DFT results

rev-vdW-DF2 run on dissociation of adsorbed NCCN into 2 adsorbed CN on Ru(10-15) finished: breaking C–C bond length in the transition state = 1.78 Å, ν‡ (magnitude of the imaginary frequency, fixed slab) = 495 cm-1, net atomic Bader charges summed over the adsorbate in the transition state = -1.66 e, ZPVE correction to the forward barrier height = -0.07 eV
rev-vdW-DF2 run on CCHCHC(a) → 2 CHC(a) over the Al/Ni-terminated NiAl(110) facet finished: breaking C–C bond length in the transition state = 1.94 Å, ν‡ (magnitude of the imaginary frequency, fixed slab) = 229 cm-1, net atomic Bader charges summed over the adsorbate in the transition state = -2.61 e, ZPVE correction to the forward barrier height = -0.10 eV
rev-vdW-DF2 run on step with initial state cyclo[CCHCH(O)CHCHCH]* and final state CHCHCHCCHCHO* on Ir (111) finished: breaking C–C bond length in the transition state = 2.10 Å, ν‡ (magnitude of the imaginary frequency, fixed slab) = 403 cm-1, net atomic Bader charges summed over the adsorbate in the transition state = -0.60 e, ZPVE correction to the forward barrier height = -0.09 eV
rev-vdW-DF2 run on cyclo[C(CH)CCCHCH](ads) → CHC(C)CHCHC(ads) on the Si-terminated (111) surface of NiSi2 (remark: the saddle has no imaginary mode on a rigid slab) finished: breaking C–C bond length in the transition state = 2.47 Å, net atomic Bader charges summed over the adsorbate in the transition state = -3.14 e, ZPVE correction to the forward barrier height = -0.06 eV
rev-vdW-DF2 run on reaction CHCHC* → CHC* + CH* on Si/Ti-terminated C54-TiSi2(131) (axes a < b < c) finished: breaking C–C bond length in the transition state = 2.15 Å, ν‡ (magnitude of the imaginary frequency, fixed slab) = 274 cm-1, net atomic Bader charges summed over the adsorbate in the transition state = -2.81 e, ZPVE correction to the forward barrier height = -0.09 eV
rev-vdW-DF2 run on reaction chain-C6* → 2 CCC* on Si-terminated tetragonal WSi2(112), chain-C6: a chain of bare carbon atoms finished: breaking C–C bond length in the transition state = 2.62 Å, ν‡ (magnitude of the imaginary frequency, fixed slab) = 275 cm-1, net atomic Bader charges summed over the adsorbate in the transition state = -6.21 e, ZPVE correction to the forward barrier height = -0.10 eV
rev-vdW-DF2 run on the reaction CCCC* → 2 C2* on Al-terminated γ-TiAl(110) finished: breaking C–C bond length in the transition state = 1.88 Å, ν‡ (magnitude of the imaginary frequency, fixed slab) = 423 cm-1, net atomic Bader charges summed over the adsorbate in the transition state = -4.15 e, ZPVE correction to the forward barrier height = -0.05 eV
rev-vdW-DF2 run on surface reaction C2H5_ads → CH3_ads + CH2_ads at the Co/Si-terminated (100) surface of CoSi finished: breaking C–C bond length in the transition state = 2.02 Å, ν‡ (magnitude of the imaginary frequency, fixed slab) = 522 cm-1, net atomic Bader charges summed over the adsorbate in the transition state = -0.74 e, ZPVE correction to the forward barrier height = -0.05 eV
rev-vdW-DF2 run on surface reaction CCCCC_ads → CCC_ads + C2_ads at the Al/Co-terminated (110) surface of CoAl finished: breaking C–C bond length in the transition state = 1.91 Å, ν‡ (magnitude of the imaginary frequency, fixed slab) = 452 cm-1, net atomic Bader charges summed over the adsorbate in the transition state = -2.92 e, ZPVE correction to the forward barrier height = -0.06 eV
rev-vdW-DF2 run on dissociation step *CH3C(C)O → *CH3CO + *C on the (0001) facet of Co finished: breaking C–C bond length in the transition state = 1.98 Å, ν‡ (magnitude of the imaginary frequency, fixed slab) = 298 cm-1, net atomic Bader charges summed over the adsorbate in the transition state = -0.88 e, ZPVE correction to the forward barrier height = -0.05 eV
rev-vdW-DF2 run on step with initial state cyclo[CCCH(O)CHCH]* and final state CHCHCCCHO* on Mo (321) finished: breaking C–C bond length in the transition state = 1.98 Å, ν‡ (magnitude of the imaginary frequency, fixed slab) = 303 cm-1, net atomic Bader charges summed over the adsorbate in the transition state = -2.18 e, ZPVE correction to the forward barrier height = -0.05 eV
rev-vdW-DF2 run on the reaction CHCCHCO* → CHCCH* + CO* on Rh(111) finished: breaking C–C bond length in the transition state = 1.77 Å, ν‡ (magnitude of the imaginary frequency, fixed slab) = 443 cm-1, net atomic Bader charges summed over the adsorbate in the transition state = -0.44 e, ZPVE correction to the forward barrier height = -0.05 eV
rev-vdW-DF2 run on C2H2(a) → 2 CH(a) over the Si/Ti-terminated Ti5Si3(0001) facet (remark: the saddle has no imaginary mode on a rigid slab; the program warned about an electronic state; the barrier may be too low, as DFT didn't follow the whole path) finished: breaking C–C bond length in the transition state = 2.36 Å, net atomic Bader charges summed over the adsorbate in the transition state = -2.53 e, ZPVE correction to the forward barrier height = -0.12 eV
rev-vdW-DF2 run on the reaction C2H6* → 2 CH3* on Si-terminated HfSi(210) (axes b < c < a) finished: breaking C–C bond length in the transition state = 2.03 Å, ν‡ (magnitude of the imaginary frequency, fixed slab) = 510 cm-1, net atomic Bader charges summed over the adsorbate in the transition state = -0.41 e, ZPVE correction to the forward barrier height = -0.14 eV
rev-vdW-DF2 run on elementary step cyclo-C6* → open-chain C6* over Al-terminated RuAl(100), chain-C6: a chain of bare carbon atoms, ring-C6: a ring of bare carbon atoms finished: breaking C–C bond length in the transition state = 1.93 Å, ν‡ (magnitude of the imaginary frequency, fixed slab) = 421 cm-1, net atomic Bader charges summed over the adsorbate in the transition state = -3.37 e, ZPVE correction to the forward barrier height = -0.07 eV
rev-vdW-DF2 run on the reaction C2H2* → 2 CH* on Ni-terminated δ-Ni2Si(100) (axes b < a < c) (remark: the saddle has no imaginary mode on a rigid slab; the surface itself rearranges; the barrier may be too low, as DFT didn't follow the whole path) finished: breaking C–C bond length in the transition state = 2.17 Å, net atomic Bader charges summed over the adsorbate in the transition state = -1.70 e, ZPVE correction to the forward barrier height = -0.08 eV
rev-vdW-DF2 run on surface reaction CHCCC_ads → CCC_ads + CH_ads at the Al-terminated (001) surface of θ-CuAl2 (remark: the surface itself rearranges) finished: breaking C–C bond length in the transition state = 2.11 Å, ν‡ (magnitude of the imaginary frequency, fixed slab) = 425 cm-1, net atomic Bader charges summed over the adsorbate in the transition state = -4.13 e, ZPVE correction to the forward barrier height = -0.09 eV
rev-vdW-DF2 run on C2H5* decomposition to CH3* + CH2* on an Si-terminated IrSi(011) slab with axes labelled so that b < a < c finished: breaking C–C bond length in the transition state = 2.06 Å, ν‡ (magnitude of the imaginary frequency, fixed slab) = 430 cm-1, net atomic Bader charges summed over the adsorbate in the transition state = -0.47 e, ZPVE correction to the forward barrier height = -0.08 eV